Simulation summary

Within transition-state theory on rev-vdW-DF2//r2SCAN+rVV10 (no better than guessing on published processes), the initial uptake of MoCl5 after the inhibitor p-toluidine (100 Pa; a full layer wherever it stays) on clean Mo(110) vs. a-Si$_{3}$N$_{4}$, σ(NH$_{2}$) = 4.3 nm⁻², σ(NH) = 4.3 nm⁻² (precursor at 10 Pa) (remark: this method missed its lab check on sticking probabilities; first steps on ideal surfaces, not a film's selectivity; one patch of a glass that a learned potential made; the slab has a lower form; this approach missed its lab check on selectivity; uptake on Mo(110) may be too high; uptake on Si3N4 may be too high) is found to have a log10 of the Mo(110)/Si$_{3}$N$_{4}$ uptake rate ratio at 250 °C of 0.0 and a log10 of the Mo(110)/Si$_{3}$N$_{4}$ uptake rate ratio at 400 °C of 0.5.